First-principles data

PBEsol run on L21 CrRu2Si (1 1 0) surface, 4.1 Å film (remark: not the ground state) finished: average nearest-neighbor distance = 2.467 Å, extent of the slab's atomic coordinates along the surface normal = 2.156 Å, shortest interatomic contact = 2.466 Å